crystal & space group & method & occupation n_2p per O atom & oxygen 2p band centre (filled states only, valence band top at zero) [eV] \\
\hline
K₄PaO₅ & No. 2 & r²SCAN & 4.8 & -1.38 \\